Calculated properties

formula; case; functional; remark; Hf 4f7/2 XPS peak position on a binding-energy scale zeroed at the adsorbate-free surface's vacuum level and calibrated with one measured line [eV]
hydroxylated m-HfO2(-111) slab with 2.3 singly coordinated and 2.3 bridge-bonded OH groups per nm² of surface; "surface Hf atom (bonded to 6 O, and to F of the adsorbate; 2.0 Å below the adsorbate-free surface's top heavy atom) beside reacted HF (split into F (on Hf) and H (on O)), adsorbed at a surface density of 0.76 × 10¹⁴ per cm²"; HSE06 ΔSCF on r2SCAN+rVV10 geometries; "its lab check passed, but had no case like this; its calibration, in a metal, may not carry over; other products may be lower; less sure for a transition metal in a compound"; 21.47